First-principles data

DFT-HSE06 predicts that Ti2W2C3 (C2/m) has a calculated band gap of 0.00 eV.